[DFT (r2SCAN)] La₆Mg₂₂Al [Fm3̄m, No. 225]: vibrational free energy at 50 K = 29 meV atom⁻¹, vibrational free energy at 100 K = 25 meV atom⁻¹, vibrational free energy at 200 K = 5 meV atom⁻¹, vibrational free energy at 298 K = -26 meV atom⁻¹, vibrational free energy at 600 K = -163 meV atom⁻¹, vibrational free energy at 1000 K = -406 meV atom⁻¹